Computed values

InYTe2 (R3m, #160) by DFT-HSE06 -> calculated smallest valence-to-conduction band gap at the same k-point 1.784 eV, direction-averaged hole mass mh (harmonic mean) 0.184 mₑ